DFT results

According to r²SCAN+SOC, orthorhombic NbTaHf (Imma, orthorhombic) (in the HfTaW lattice) has a calculated band gap of 0.0 eV.
At the HSE12s level, tetragonal HgAgCuGeS<sub>4</sub> (I-4, tetragonal) shows a calculated band gap of 1.3 eV.
At the DD-PBE0 level, rhombohedral BiLaBa<sub>2</sub>O<sub>6</sub> (R-3, rhombohedral) shows a calculated band gap of 4.2 eV. Experiment gives BiLaBa2O6 (monoclinic double perovskite, C2/m) an optical gap of 1.77 eV (powder, diffuse reflectance).
At the HSE12s level, paramontroseite VO<sub>2</sub> (remark: doubtful) shows a calculated band gap of 2.0 eV. As measured, VO2 (monoclinic M1, P21/c) has a band gap of 0.7 eV (approximate, insulating phase below 68 C).
At the HSE06 hybrid DFT level, Sn3STe2 (C2/m) (on the lattice of Ge3STe2) shows a calculated band gap of 0.0 eV.
At the HSE06 hybrid DFT level, BaCaCdAg (Amm2) shows a calculated band gap of 0.0 eV.
At the r²SCAN0 level, monoclinic VAlGaInAs<sub>4</sub> (Pm, monoclinic) (remark: doubtful: the step to a band edge, which was taken from another method's bands, may not hold here) shows a calculated band gap of 2.1 eV.
At the HSE06 hybrid DFT level, rhombohedral Pb<sub>3</sub>Si<sub>2</sub> (R-3m, rhombohedral) shows a calculated band gap of 0.0 eV.
At the DFT-LDA level, rhombohedral InSbO<sub>3</sub> (R3m, rhombohedral) shows a calculated band gap of 2.7 eV.
At the DD-r²SCANH level, orthorhombic Sn<sub>2</sub>Sr<sub>3</sub>O<sub>7</sub> (Cmmm, orthorhombic) shows a calculated band gap of 4.9 eV.
At the r2SCAN meta-GGA level, rhombohedral MnFe<sub>3</sub>Ta<sub>2</sub> (R-3m, rhombohedral) shows a calculated band gap of 0.0 eV.
At the sX-LDA level, rhombohedral PbP<sub>2</sub>Te<sub>4</sub> (R-3m, rhombohedral) shows a calculated band gap of 0.6 eV.
At the r2SCAN meta-GGA level, GaAlAsSb (R3m) shows a calculated band gap of 0.0 eV.
At the r²SCAN+SOC level, monoclinic ordered Al<sub>0.25</sub>Ga<sub>0.75</sub>Sb<sub>0.75</sub>As<sub>0.25</sub> (Pm, monoclinic) shows a calculated band gap of 0.0 eV.
According to MS0, eta-AuSn4 (Ccce) has a calculated band gap of 0.0 eV.
According to HSE12s, hexagonal PtRhZr (P6<sub>3</sub>/mmc, hexagonal) has a calculated band gap of 0.0 eV.